r2SCAN run on amorphous indium-zinc oxide (2:1 In:Zn), O atom (neighbours Zn at 2.09 Å (which has 4 O), In at 2.14 Å (3 O), In at 2.18 Å (6 O), In at 2.26 Å (6 O); 3.02 Å from the defect) at an O vacancy (charge +1; the missing O was bonded to 3 In; nearest metals In at 2.0 Å, In at 2.1 Å, In at 2.9 Å, In at 3.2 Å and In at 3.7 Å) (remark: a learned potential made the glass; it may ionize in a larger cell; this form is never the stable one in HSE06) finished: s-projected atomic spin population (PAW sphere) = 0.006 electrons, p-projected spin density integrated over the atomic PAW sphere = 0.034 electrons
LAK on r2SCAN geometries run on amorphous multicomponent oxide with In, Ga and Zn cations in a mole ratio of 4:2:3, O atom (neighbours Zn at 1.89 Å (which has 4 O), Zn at 1.96 Å (4 O), In at 2.19 Å (6 O), In at 2.39 Å (6 O); 2.31 Å from the defect) with the most spin in its sphere at interstitial H (charge 0; as H on metal; nearest metals Zn at 1.8 Å, In at 2.0 Å, Zn at 3.1 Å, In at 3.1 Å and Zn at 3.1 Å) (remark: a learned potential made the glass; the structure isn't a minimum in HSE06; this form is never the stable one in HSE06) finished: s-projected atomic spin population (PAW sphere) = 0.005 electrons, p-projected spin density integrated over the atomic PAW sphere = 0.217 electrons
LAK on r2SCAN geometries run on amorphous indium-zinc oxide (1:3 In:Zn), O atom (neighbours Zn at 1.98 Å (which has 3 O), Zn at 1.99 Å (5 O), Zn at 2.00 Å (5 O), Zn at 2.01 Å (4 O); 2.72 Å from the defect) at an O vacancy holding two H (charge +1; as two H on metals; the missing O was bonded to 1 In and 3 Zn; nearest metals Zn at 1.9 Å, Zn at 2.1 Å, Zn at 2.2 Å, In at 2.4 Å and Zn at 3.0 Å) (remark: a learned potential made the glass; the structure isn't a minimum in HSE06; this form is never the stable one in HSE06) finished: s-projected atomic spin population (PAW sphere) = 0.002 electrons, p-projected spin density integrated over the atomic PAW sphere = 0.063 electrons
LAK on r2SCAN geometries run on amorphous InGaZnO4 of low density (4.75 g/cm³), Ga atom (neighbours O at 1.82, 1.83 and 1.90 Å; nearest metal In at 2.99 Å; 1.85 Å from the defect) at an O vacancy (charge +1; the missing O was bonded to 1 In and 1 Ga; nearest metals Ga at 1.9 Å, In at 1.9 Å, In at 3.2 Å, Zn at 3.5 Å and Zn at 3.9 Å) (remark: a learned potential made the glass; this form is never the stable one in HSE06) finished: s-projected atomic spin population (PAW sphere) = 0.051 electrons, p-projected spin density integrated over the atomic PAW sphere = 0.073 electrons, d-orbital spin population in the atom's PAW sphere = 0.006 electrons
r2SCAN run on amorphous multicomponent oxide with In, Ga and Zn cations in a mole ratio of 5:1:3, In atom (neighbours O at 2.05, 2.13, 2.20, 2.21 and 2.37 Å; H at 2.20 Å; nearest metal In at 3.09 Å; 2.2 Å from the defect) at interstitial H (charge 0; as H on metal; nearest metals Zn at 1.7 Å, In at 2.2 Å, Zn at 2.6 Å, Ga at 3.0 Å and Ga at 3.2 Å) (remark: a learned potential made the glass; the structure isn't a minimum in HSE06; this form is never the stable one in HSE06) finished: s-projected atomic spin population (PAW sphere) = -0.004 electrons, p-projected spin density integrated over the atomic PAW sphere = 0.002 electrons, d-orbital spin population in the atom's PAW sphere = 0.007 electrons
r2SCAN run on amorphous Ga2O3, H atom (neighbours Ga at 1.75 Å (which has 4 O), Ga at 1.78 Å (4 O); nearest O at 2.38 and 2.69 Å) at an O vacancy holding one H (charge 0; as H on metal; the missing O was bonded to 3 Ga; nearest metals Ga at 1.9 Å, Ga at 2.0 Å, Ga at 3.0 Å, Ga at 3.0 Å and Ga at 3.0 Å) (remark: a learned potential made the glass; this form is never the stable one in HSE06) finished: s-projected atomic spin population (PAW sphere) = 0.004 electrons
HSE06 on r2SCAN geometries run on amorphous gallium-zinc oxide (1:1 Ga:Zn), O atom (neighbours Zn at 1.91 Å (which has 2 O), Zn at 2.00 Å (4 O), Zn at 2.03 Å (5 O), Zn at 2.05 Å (4 O); 3.24 Å from the defect) at an O vacancy holding one H (charge 0; as H on metal; the missing O was bonded to 2 Ga and 2 Zn; nearest metals Zn at 1.9 Å, Ga at 2.1 Å, Ga at 2.1 Å, Zn at 2.3 Å and Zn at 3.2 Å) (remark: a learned potential made the glass; this form is never the stable one in HSE06) finished: s-projected atomic spin population (PAW sphere) = 0.004 electrons, p-projected spin density integrated over the atomic PAW sphere = 0.055 electrons
HSE06 on r2SCAN geometries run on amorphous indium-zinc oxide (1:1 In:Zn), Zn atom (neighbours O at 1.92, 1.97, 2.00 and 2.12 Å; H at 1.76 Å; nearest metal Zn at 2.88 Å; 1.76 Å from the defect) at interstitial H (charge 0; as H on metal; nearest metals Zn at 1.8 Å, Zn at 1.8 Å, In at 3.6 Å, In at 3.6 Å and Zn at 3.6 Å) (remark: a learned potential made the glass; this form is never the stable one in HSE06) finished: s-projected atomic spin population (PAW sphere) = -0.014 electrons, p-projected spin density integrated over the atomic PAW sphere = 0.003 electrons, d-orbital spin population in the atom's PAW sphere = 0.075 electrons
LAK on r2SCAN geometries run on amorphous In-Ga-Zn oxide (In:Ga:Zn = 1:3:2), In atom (neighbours O at 2.08, 2.09, 2.13, 2.24 and 2.27 Å; nearest metal Ga at 2.99 Å; 2.59 Å from the defect) at an O vacancy (charge +1; the missing O was bonded to 3 In and 1 Ga; nearest metals Ga at 1.8 Å, In at 2.4 Å, In at 2.5 Å, In at 2.6 Å and Zn at 3.0 Å) (remark: a learned potential made the glass; this form is never the stable one in HSE06) finished: s-projected atomic spin population (PAW sphere) = 0.003 electrons, p-projected spin density integrated over the atomic PAW sphere = -0.001 electrons, d-orbital spin population in the atom's PAW sphere = 0.001 electrons
LAK on r2SCAN geometries run on amorphous In-Ga-Zn oxide (In:Ga:Zn = 1:1:4), In atom (neighbours O at 2.05, 2.06, 2.18, 2.19 and 2.30 Å; nearest metal Zn at 3.07 Å; 3.55 Å from the defect) at interstitial H (charge 0; as H on metal; nearest metals Zn at 1.7 Å, Zn at 2.0 Å, Zn at 3.0 Å, Zn at 3.2 Å and In at 3.3 Å) (remark: a learned potential made the glass; the structure isn't a minimum in HSE06; this form is never the stable one in HSE06) finished: s-projected atomic spin population (PAW sphere) = -0.001 electrons, p-projected spin density integrated over the atomic PAW sphere = -0.001 electrons, d-orbital spin population in the atom's PAW sphere = 0.000 electrons
r2SCAN run on amorphous In-Ga-Zn oxide (In:Ga:Zn = 1:2:1), Ga atom (neighbours O at 1.89, 1.90 and 1.93 Å; nearest metal Ga at 2.88 Å; 1.68 Å from the defect) with the most spin in its sphere at an O vacancy (charge +1; the missing O was bonded to 2 Ga and 1 Zn; nearest metals Ga at 1.7 Å, Zn at 2.0 Å, Ga at 2.6 Å, Zn at 3.4 Å and Ga at 3.5 Å) (remark: a learned potential made the glass; this form is never the stable one in HSE06) finished: s-projected atomic spin population (PAW sphere) = 0.173 electrons, p-projected spin density integrated over the atomic PAW sphere = 0.134 electrons, d-orbital spin population in the atom's PAW sphere = 0.000 electrons
HSE06 on r2SCAN geometries run on amorphous multicomponent oxide with In, Ga and Zn cations in a mole ratio of 5:1:6, Zn atom (neighbours O at 1.90, 1.96, 2.00 and 2.22 Å; nearest metal Zn at 3.02 Å; 2.61 Å from the defect) at interstitial H (charge 0; as H on metal; nearest metals Ga at 1.8 Å, Zn at 2.6 Å, Zn at 2.7 Å, Ga at 2.7 Å and In at 3.1 Å) (remark: a learned potential made the glass; this form is never the stable one in HSE06) finished: s-projected atomic spin population (PAW sphere) = -0.003 electrons, p-projected spin density integrated over the atomic PAW sphere = -0.003 electrons, d-orbital spin population in the atom's PAW sphere = 0.000 electrons
r2SCAN run on amorphous multicomponent oxide with In, Ga and Zn cations in a mole ratio of 1:3:6, In atom (neighbours O at 2.08, 2.12, 2.14, 2.14 and 2.20 Å; nearest metal Zn at 3.24 Å; 4.13 Å from the defect) at interstitial H (charge 0; as H on metal; nearest metals Zn at 1.7 Å, Zn at 1.7 Å, Ga at 2.5 Å, Zn at 2.9 Å and In at 3.4 Å) (remark: a learned potential made the glass; the structure isn't a minimum in HSE06; this form is never the stable one in HSE06) finished: s-projected atomic spin population (PAW sphere) = -0.001 electrons, p-projected spin density integrated over the atomic PAW sphere = 0.001 electrons, d-orbital spin population in the atom's PAW sphere = 0.001 electrons
LAK on r2SCAN geometries run on amorphous Ga-Zn oxide (Ga:Zn = 1:2), Zn atom (neighbours O at 1.94, 1.94, 1.99 and 2.14 Å; nearest metal Ga at 2.80 Å; 3.04 Å from the defect) at an O vacancy holding one H (charge 0; as H on metal; the missing O was bonded to 1 Ga and 2 Zn; nearest metals Ga at 1.8 Å, Zn at 1.9 Å, Zn at 2.1 Å, Zn at 3.0 Å and Ga at 3.4 Å) (remark: a learned potential made the glass; this form is never the stable one in HSE06) finished: s-projected atomic spin population (PAW sphere) = 0.002 electrons, p-projected spin density integrated over the atomic PAW sphere = 0.003 electrons, d-orbital spin population in the atom's PAW sphere = 0.002 electrons
LAK on r2SCAN geometries run on amorphous multicomponent oxide with In, Ga and Zn cations in a mole ratio of 1:4:1, In atom (neighbours O at 2.04, 2.08, 2.09, 2.13 and 2.16 Å; nearest metal Ga at 2.89 Å; 4.88 Å from the defect) at an O vacancy (charge +1; the missing O was bonded to 1 In, 1 Ga and 1 Zn; nearest metals Ga at 1.7 Å, In at 2.0 Å, Zn at 2.5 Å, Ga at 3.2 Å and Ga at 3.5 Å) (remark: a learned potential made the glass; this form is never the stable one in HSE06) finished: s-projected atomic spin population (PAW sphere) = 0.002 electrons, p-projected spin density integrated over the atomic PAW sphere = 0.001 electrons, d-orbital spin population in the atom's PAW sphere = 0.001 electrons
HSE06 on r2SCAN geometries run on amorphous Ga-Zn oxide (Ga:Zn = 1:5), O atom (neighbours Ga at 1.84 Å (which has 3 O), Ga at 1.87 Å (4 O), Zn at 1.97 Å (4 O); 3.18 Å from the defect) at an O vacancy holding one H (charge 0; as H on metal; the missing O was bonded to 1 Ga and 2 Zn; nearest metals Zn at 1.8 Å, Zn at 2.1 Å, Zn at 2.7 Å, Zn at 2.8 Å and Ga at 2.8 Å) (remark: a learned potential made the glass; the structure isn't a minimum in HSE06; this form is never the stable one in HSE06) finished: s-projected atomic spin population (PAW sphere) = 0.007 electrons, p-projected spin density integrated over the atomic PAW sphere = 0.079 electrons
r2SCAN run on amorphous multicomponent oxide with In, Ga and Zn cations in a mole ratio of 4:1:1, O atom (neighbours In at 2.12 Å (which has 5 O), In at 2.13 Å (5 O), In at 2.23 Å (6 O), In at 2.62 Å (6 O); 3.22 Å from the defect) at an O vacancy (charge +1; the missing O was bonded to 4 In; nearest metals In at 2.2 Å, In at 2.2 Å, In at 2.3 Å, In at 2.7 Å and In at 3.8 Å) (remark: a learned potential made the glass; it may ionize in a larger cell; this form is never the stable one in HSE06) finished: s-projected atomic spin population (PAW sphere) = 0.006 electrons, p-projected spin density integrated over the atomic PAW sphere = 0.033 electrons
r2SCAN run on amorphous Ga-Zn oxide (Ga:Zn = 2:1), H atom (neighbours Ga at 1.54 Å (which has 3 O); nearest O at 2.74 and 2.80 Å) at an O vacancy holding one H (charge 0; as H on metal; the missing O was bonded to 2 Ga and 1 Zn; nearest metals Ga at 1.8 Å, Ga at 2.1 Å, Zn at 2.4 Å, Ga at 3.6 Å and Ga at 3.6 Å) (remark: a learned potential made the glass; it may ionize in a larger cell; this form is never the stable one in HSE06) finished: s-projected atomic spin population (PAW sphere) = 0.012 electrons
LAK on r2SCAN geometries run on amorphous multicomponent oxide with In, Ga and Zn cations in a mole ratio of 3:1:1, Ga atom (neighbours O at 1.87, 1.91 and 1.96 Å; nearest metal Ga at 2.89 Å; 1.64 Å from the defect) with the most spin in its sphere at an O vacancy holding one H (charge 0; as H on metal; the missing O was bonded to 3 In and 1 Ga; nearest metals Ga at 1.6 Å, In at 2.3 Å, In at 2.5 Å, In at 3.6 Å and Ga at 3.8 Å) (remark: a learned potential made the glass; it may ionize in a larger cell; this form is never the stable one in HSE06) finished: s-projected atomic spin population (PAW sphere) = 0.180 electrons, p-projected spin density integrated over the atomic PAW sphere = 0.090 electrons, d-orbital spin population in the atom's PAW sphere = 0.005 electrons
HSE06 on r2SCAN geometries run on amorphous In-Ga oxide (In:Ga = 1:1), In atom (neighbours O at 2.01, 2.06, 2.09, 2.27 and 2.54 Å; nearest metal Ga at 3.30 Å; 3.92 Å from the defect) at an O vacancy holding one H (charge 0; as H on metal; the missing O was bonded to 1 In and 2 Ga; nearest metals In at 1.6 Å, Ga at 2.0 Å, Ga at 2.7 Å, Ga at 3.5 Å and In at 3.7 Å) (remark: a learned potential made the glass; this form is never the stable one in HSE06) finished: s-projected atomic spin population (PAW sphere) = 0.002 electrons, p-projected spin density integrated over the atomic PAW sphere = 0.001 electrons, d-orbital spin population in the atom's PAW sphere = 0.001 electrons
LAK on r2SCAN geometries run on amorphous multicomponent oxide with In, Ga and Zn cations in a mole ratio of 1:1:2, O atom (neighbours Zn at 1.89 Å (which has 3 O), Zn at 1.95 Å (4 O), In at 2.14 Å (5 O); 3.33 Å from the defect) at an O vacancy (charge +1; the missing O was bonded to 1 In, 1 Ga and 2 Zn; nearest metals Zn at 1.8 Å, Zn at 2.1 Å, In at 2.1 Å, Ga at 2.4 Å and Zn at 3.5 Å) (remark: a learned potential made the glass; it may ionize in a larger cell; this form is never the stable one in HSE06) finished: s-projected atomic spin population (PAW sphere) = 0.005 electrons, p-projected spin density integrated over the atomic PAW sphere = 0.050 electrons
LAK on r2SCAN geometries run on amorphous multicomponent oxide with In, Ga and Zn cations in a mole ratio of 2:1:1, In atom (neighbours O at 2.14, 2.16, 2.19 and 2.20 Å; H at 1.95 Å; nearest metal Zn at 2.86 Å; 1.84 Å from the defect) with the most spin in its sphere at an O vacancy holding one H (charge 0; as H on metal; the missing O was bonded to 3 In and 1 Zn; nearest metals In at 1.8 Å, Zn at 2.1 Å, In at 2.2 Å, In at 2.4 Å and Ga at 3.3 Å) (remark: a learned potential made the glass; it may ionize in a larger cell; this form is never the stable one in HSE06) finished: s-projected atomic spin population (PAW sphere) = 0.057 electrons, p-projected spin density integrated over the atomic PAW sphere = 0.067 electrons, d-orbital spin population in the atom's PAW sphere = 0.014 electrons
HSE06 on r2SCAN geometries run on amorphous multicomponent oxide with In, Ga and Zn cations in a mole ratio of 2:1:3, O atom (neighbours Zn at 2.06 Å (which has 4 O), In at 2.20 Å (5 O), In at 2.24 Å (5 O), In at 2.53 Å (6 O), In at 2.54 Å (6 O); 2.89 Å from the defect) at an O vacancy holding one H (charge 0; as H on metal; the missing O was bonded to 2 In, 1 Ga and 1 Zn; nearest metals In at 1.7 Å, In at 1.8 Å, Ga at 2.5 Å, Zn at 2.6 Å and Zn at 3.2 Å) (remark: a learned potential made the glass; this form is never the stable one in HSE06) finished: s-projected atomic spin population (PAW sphere) = 0.004 electrons, p-projected spin density integrated over the atomic PAW sphere = 0.053 electrons
LAK on r2SCAN geometries run on amorphous In-Zn oxide (In:Zn = 1:5), Zn atom (neighbours O at 1.95, 2.00, 2.02 and 2.02 Å; nearest metal Zn at 2.74 Å; 2.42 Å from the defect) at interstitial H (charge 0; as H on metal; nearest metals Zn at 1.7 Å, Zn at 1.7 Å, Zn at 2.4 Å, Zn at 2.7 Å and Zn at 2.8 Å) (remark: a learned potential made the glass; this form is never the stable one in HSE06) finished: s-projected atomic spin population (PAW sphere) = -0.002 electrons, p-projected spin density integrated over the atomic PAW sphere = -0.002 electrons, d-orbital spin population in the atom's PAW sphere = 0.001 electrons